DFT results

Q: What does DFT-r2SCAN give for self-trapped holes (a peroxide at charge +2) in amorphous In-Ga oxide (In:Ga = 1:5) (charge +2, as a peroxide ion, with O bonded to Ga at 1.92 Å, Ga at 2.08 Å, and O bonded to Ga at 1.99 Å, Ga at 2.16 Å, In at 2.40 Å) (remark: a learned potential made the glass)?
A: The O–O bond length is 1.473 angstrom, the highest harmonic vibrational frequency of the defect atoms (host fixed) is 890 cm⁻¹ and the mean atoms-in-molecules (AIM) charge of that oxygen is -0.71 e.